Simulation summary

Q: What does r2SCAN meta-GGA give for Ta4FeCu (space group P4/mcc, #124)?
A: The electronic DOS in a window of about ±0.4 eV centered on the Fermi energy is 1.027 states/eV per atom.

Measurements on undoped HfSiO4 (amorphous) find a band gap of 6.0 eV.
Q: What does HSE06 hybrid DFT give for a Ru_Si center in HfSiO4 (hafnium silicate) (space group I41/amd, #141) (1 out of 8) (remark: doubtful: two programs disagree under PBEsol)?
A: The calculated max. energy gap near EF is 1.995 eV, the calculated ε(lowest unoccupied) − ε(highest occupied) is 1.995 eV, the total spin magnetic moment of the cell is 2 μ_B and the largest local magnetic moment (spin contribution) is 1.090 μ_B.

Task: estimate the N12 result for a (110) film of Au5CuBi4 (around 12 angstroms thick, outermost bismuth swapped out for antimony).
Answer: work function Φ 4.22 eV

Q: What does r2SCAN meta-GGA give for Ta3AlB8 (space group P6/mmm)?
A: The electronic DOS in a window of about ±0.4 eV centered on the Fermi energy is 0.235 states/eV per atom.

Q: What does DFT (PBEsol) give for a Br_C center in rocksalt zirconium carbide (1 out of 16)?
A: The ΔE_sub is 1.49 eV.

Task: estimate the HISS result for a Zr5RhZn4(110) slab (space group P4/mmm, #123) (film thickness 9.4 Å).
Answer: electronic DOS in a window of about ±0.2 eV centered on the Fermi energy 0.563 states/eV per atom

Task: estimate the DFT-LDA result for Sc3Zr2Co2 (space group C2/m, #12).
Answer: calculated bandgap 0.00 eV

Task: estimate the r2SCAN meta-GGA result for Sc2PBi (space group P63/mmc, #194).
Answer: a 3.927 Å and unit cell dimension c 13.56 Å

Q: What does r2SCAN meta-GGA give for Zr3Pd2Al (space group P4/mmm, #123)?
A: The electronic DOS in a window of about ±0.4 eV centered on the Fermi energy is 0.856 states/eV per atom.

Q: What does PET-OMAD-S (machine-learned potential) give for a WPt2Ge3(010) slab (space group Pmc21, #26) (film thickness 9.3 Å)?
A: The E_surf is 2.09 J/m2.

Task: estimate the DFT (PBEsol) result for a FrCdP(100) slab (space group P4/nmm, #129) (film thickness 15.7 Å).
Answer: electron affinity 2.75 eV

Q: What does HSE06+D3 give for a sheet of Bi3Sb3S4Te5 (space group P1, #1) (1L nanosheet) (remark: doubtful)?
A: The electron affinity is 4.17 eV.

Task: estimate the r2SCAN meta-GGA result for a neutral H_i center in Pt3In (space group C2/m, #12) (supercell size: 32 atoms).
Answer: maximum host-atom displacement 0.042 Å

Q: What does r²SCAN-L give for the (010) surface of NbRu3Ni2Al4 (space group Amm2) (4.2 Å film) (remark: doubtful: it includes the strain energy of another functional's geometry)?
A: The E_surf is 2.09 J/m2.

Q: What does DFT (PBEsol) give for the (010) surface of Fe2CoNi3 (space group Cmmm) (10.4 Å film)?
A: The net spin moment is 1.54 μB per atom.

Q: What does r2SCAN meta-GGA give for In8As7Sb (space group R3)?
A: The a is 10.67 Å and the unit cell dimension c is 13.03 Å.

Task: estimate the SG4 result for a Ga_In center (12-fold site) in CoIn4 (space group R-3m, #166) (1 out of 28).
Answer: electronic DOS in a window of about ±0.4 eV centered on the Fermi energy 0.475 states/eV per atom

Task: estimate the r2SCAN meta-GGA result for a SrFe2NAs(100) slab (space group Cmcm, #63) (film thickness 5.8 Å) (remark: doubtful: the reference from which the result counts may be unsound).
Answer: E_surf 0.99 J/m2

Task: estimate the r2SCAN meta-GGA result for the (100) surface of CoNi2 (space group C2/c) (8.0 Å film).
Answer: mean NN distance 2.409 Å, slab thickness between the outermost nuclei 6.022 Å and minimum interatomic distance 2.407 Å

Q: What does DFT (PBEsol) give for a neutral Si_Cu center (site 4 of 4) in Cu6InSi (space group Pmm2, #25) (32 atoms per supercell, pure elements as reference)?
A: The defect formation enthalpy ΔHf is 0.46 eV.

Task: estimate the HSE06 hybrid DFT result for a neutral Ge_V center (13-fold site) in V6Ge2P (space group P31m, #157) (supercell size: 27 atoms).
Answer: electronic DOS in a window of about ±0.4 eV centered on the Fermi energy 0.560 states/eV per atom

Task: estimate the DFT-LDA result for a stannite Ag2CdGeSe4(100) slab (film thickness 14.7 Å).
Answer: valence band maximum below the vacuum level 5.89 eV

Task: estimate the HSE06 hybrid DFT result for LaSbO4 (lanthanum orthoantimonate) (space group I41/a, #88).
Answer: calculated bandgap 4.59 eV

Task: estimate the DFT (PBEsol) result for a MnFe2Ge(110) slab (space group F-43m, #216) (film thickness 7.9 Å).
Answer: work function Φ 4.74 eV

Q: What does r2SCAN meta-GGA give for V7WMo4Pd4 (space group I4mm, #107)?
A: The enthalpy of formation is -0.18 eV per atom.

Task: estimate the BEEF-vdW result for the (100) surface of LaRhNiGa2 (space group P4/nmm) (8.5 Å film) (remark: doubtful: it includes the strain energy of another functional's geometry).
Answer: E_surf 1.25 J/m2

Q: What does HSE06+D3(BJ) give for HfSnTaSe6 (space group R3, #146) (remark: doubtful: it includes the strain energy of another functional's geometry)?
A: The enthalpy of formation is -0.89 eV per atom.

Task: estimate the HSE06 hybrid DFT result for a neutral Ag-on-Bi antisite (site 2 of 2) in PtAgBi2O6 (space group R3) (30-atom cell) (remark: doubtful: the average over energy may be far from the value at the Fermi level itself, and can even change the other way).
Answer: electronic DOS in a window of about ±0.4 eV centered on the Fermi energy 0.112 states/eV per atom

Q: What does HSE06 hybrid DFT give for a Sn_Ge center in Sr2Cu3Ga4Ge (space group P-4m2, #115) (1 out of 4)?
A: The ΔE_sub is -0.02 eV.

Task: estimate the r²SCAN+SOC result for a L12 YPd3(111) slab (space group Pm-3m, #221) (film thickness 7.0 Å).
Answer: work function Φ 4.07 eV

Task: estimate the HSEsol result for the (11-20) surface of Ru2CoCu (space group P-6m2) (3.9 Å film).
Answer: electronic DOS in a window of about ±0.2 eV centered on the Fermi energy 0.346 states/eV per atom, near-EF spin polarization -13.48 % and largest local magnetic moment (spin contribution) 2.254 μ_B

Q: What does DFT (PBEsol) give for a (100) film of CoPt2Ni4 (about 8 Å thick (on the ordered crystal's own axes))?
A: The work function Φ is 5.15 eV.